{"compound": "Hf8C5", "space_group": "R-3m", "system": "Ti substituting for Hf (3-fold site), 1 in 16", "method": "PBEsol", "density of states within about 0.4 eV of the Fermi level [states/eV per atom]": 0.406}